{"compound": "CdKLiO₂", "space_group": "C2/m", "method": "AFQMC on cohesion (against r2SCAN)", "AFQMC correction to E_coh [eV per atom]": -0.01}